As measured, Co (Fm-3m) has a saturation moment per atom of 1.7 μB (fcc, approximate value). With HSE06, we obtain for fcc Co a magnetic moment of 1.8 μB/atom.

Calculations on Sr₄IrRuO₈ (Cmmm, #65) with rVV10 yield a magnetic moment of 0.2 μB/atom.

Calculations on the Co₂Pt₂Cu(110) surface (Imm2, #44) (8.5 Å film) with r2SCAN yield a magnetic moment of 0.9 μB/atom.

Calculations on the Ba₂CrO₃F(100) surface (P4/nmm, #129) (7.9 Å film) with r2SCAN+rVV10 yield a magnetic moment of 0.4 μB/atom.

Calculations on K₂NaCuF₆ elpasolite with LDA+U (remark: not the ground state) yield a magnetic moment of 0.2 μB/atom.

Calculations on FeCoSi (Pnma, #62) with optB86b-vdW yield a magnetic moment of 0.8 μB/atom.

With r2SCAN+D3(BJ), we obtain for a sheet of VS2 (Cmce) (2 layers) a magnetic moment of 0.3 μB/atom.

With PBEsol+D3(BJ), we obtain for the PuGe₃(111) surface (Pm-3m, #221) (7.2 Å film) (remark: not the ground state) a magnetic moment of 1.3 μB/atom.

With r2SCAN, we obtain for the ScFeAl₂(110) surface (P4/mmm, #123) (8.3 Å film) a magnetic moment of 0.7 μB/atom.

Calculations on NbCo₄Ag (F-43m, #216) with r2SCAN yield a magnetic moment of 1.0 μB/atom.

With HSE12s, we obtain for the (10-10) surface of ZrCoC (P-62m) (15.4 Å film) a magnetic moment of 0.5 μB/atom.

With HSE06, we obtain for the (10-11) surface of RuCo6 (R-3) (4.1 Å film) a magnetic moment of 2.0 μB/atom.